Formula & System & Theory & Remark & Bond length d(Cl-Al) [angstrom] & H···A hydrogen-bond length (accepted from O) [angstrom] & Height h above the top non-H atom of the adsorbate-free slab [angstrom] \\
\hline
hydroxylated monoclinic HfO$_{2}$(001) surface (7.6 bridging OH/nm²) & Cl atom (bonded to Al; accepting an H bond from O; one of 2 alike) of intact adsorbed AlCl3, coverage 0.95 per nm² & r2SCAN+rVV10 & at best metastable, as a reacted form is lower & 2.14 & 2.25 & 2.4 \\